TiMn$_{5}$Cu$_{3}$Sn (Cm, no. 8) by r2SCAN+rVV10 -> volume 14 Å³ per atom
Tl$_{2}$SiCl$_{6}$ (Fm$\bar{3}$m, no. 225) by DFT-r2SCAN -> volume 26 Å³ per atom
Ac$_{2}$NiFeO$_{6}$ (C2/m, no. 12) by r2SCAN+U -> volume 12 Å³ per atom
Sc2Ni2GeTe (R-3m) by DFT-r2SCAN -> volume 18 Å³ per atom